DFT results

PdNiSn2 (space group Pmn2_1, no. 31), (100) slab, slab thickness = 5.8 Å by GGA-PBE (remark: doubtful: it includes the strain energy of another functional's geometry) => specific surface energy 1.00 J/m^2
LiSbSe2 (space group Cm, no. 8), (010) slab, slab thickness = 5.7 Å by GGA-PBE => calculated energy band gap 0.78 eV
GeIn2Te4, neutral tellurium vacancy (6-fold site) in a sheet, relative to the pure elements, supercell of 28 atoms by PET-MAD-S 1.6 (machine-learned potential) (remark: doubtful: the cell's symmetry or starting geometry may have kept it from a lower structure) => defect formation energy 1.03 eV
YTaSi2 (space group Pmc2_1, no. 26), (010) slab, slab thickness = 15.9 Å by GGA-PBEsol => specific surface energy 1.74 J/m^2
Pt8Ge3Si5 (space group Cm), neutral Ge-on-Si antisite (next to 1 Ge, 6 Pt and 1 Si), 32-atom cell by r²SCAN => mean radial shift ⟨Δr⟩ of the defect's first neighbours (negative if inward) 0.048 angstrom, displacement d_max of the most displaced host atom 0.104 angstrom
orthorhombic MnP (space group Pnma, no. 62), (001) slab, slab thickness = 11.7 Å by LDA (remark: doubtful: it includes the strain energy of another functional's geometry) => specific surface energy 2.73 J/m^2
ordered Sn0.75Si0.25 (space group P-4m2, no. 115) by PET-MAD-S 1.6 (machine-learned potential) => Debye temperature from elastic constants 223.6 K
PbSnSeS2, sheet by LDA (remark: doubtful) => work function φ 6.20 eV